We ran DFT-r2SCAN on Zr2Mn6B in Fm-3m (spins parallel) and found that its largest spin moment on one atom is 2.683 μB.
When AcFeO6I in P312 is calculated with rSCAN, the largest spin moment on one atom is 3.954 μB.
We ran DFT-PBEsol on Rb3FeO4 in I4/mmm (on the lattice of K3FeO4) (remark: doubtful: two programs disagree under PBEsol) and found that its largest spin moment on one atom is 1.054 μB.
We ran PBEsol+U on Ni2GeO4 in Fd-3m (+1.5% uniaxial strain along [110]) and found that its largest spin moment on one atom is 1.731 μB. Measurements on unstrained Ni2GeO4 (cubic, Fd-3m) find an ordered moment of 2.2 μB (for Ni, 4.2 K).
We ran r2SCAN+D4 on C12H10CuN12 in #2 (+1.5% (001) biaxial strain) and found that its largest spin moment on one atom is 0.679 μB.
We ran DFT-HSE06 on CaVS3 in #36 and found that its largest spin moment on one atom is 1.210 μB.
When NiC2N2SeS in #8 (FM configuration) is calculated with DFT-HSE06, the largest spin moment on one atom is 1.534 μB.
We ran HSE06+D3 on IrAsO2F6 in #65 and found that its largest spin moment on one atom is 1.349 μB.